Q: What does CCSD(T)//ωB97X-D3(BJ) give for gaseous GeH(CF3) (name: hydrido(trifluoromethyl)germanium) (remark: not checked against measurements)?
A: The vertical ionization energy is 10.16 eV, the ionization energy (adiabatic) is 9.57 eV, the vertical electron affinity EA_v is 1.62 eV, the electron affinity (adiabatic) is 1.73 eV and the VDE of the anion is 1.82 eV.

Q: What does harmonic transition-state theory on rev-vdW-DF2 give for the reaction Al(N(CH3)2)3* → Al(N(CH3)2)2* + N(CH3)2* on Al/Co-terminated CoAl(110) (remark: this method missed its lab check on barriers; the program warned about an electronic state; the barrier may be far too high, as the path may not begin at the reactant's lowest pose)?
A: The log10 of the forward rate constant in s⁻¹ at 200 °C is 7.0, the log10 of the forward rate constant in s⁻¹ at 300 °C is 7.8, the log10 of the forward rate constant in s⁻¹ at 400 °C is 8.5, the log10(k_rev/s⁻¹) at 300 °C, per site at unit coverages is 7.2 and the log10 of the reaction probability per incident gas molecule at 300 °C is 0.0.